DFT results

Compound; Case; Method; Effective coordination number of Pr; Mean bond length of Pr [Å]; Effective coordination number of Zr; Mean bond length of Zr [Å]; Effective coordination number of O; Mean bond length of O [Å]
tetragonal (P42/nmc) ZrO2 with Pr on 12.5% of the cation sites and compensating vacancies on 3.12% of the O sites; stress-free, one quasi-random Zr28Pr4O62 cell; r2SCAN+rVV10; 7.7; 2.412; 6.8; 2.160; 3.4; 2.178